Simulation summary

Within HSE06 ΔSCF on r²SCAN+rVV10 geometries, a surface In atom (bonded to 6 O; 1.7 Å below the adsorbate-free surface's top heavy atom) beside reacted acetylacetone (enol) (split into C5H7O2 (on In) and H (on O)) on hydroxylated bixbyite In₂O₃(111) substrate with 3.4 × 10¹⁴ bridging OH groups/cm² (surface coverage 0.56 nm⁻²) (remark: other products may be lower) is found to have a ΔE_B(In 3d5/2) relative to the substrate line of 0.29 eV.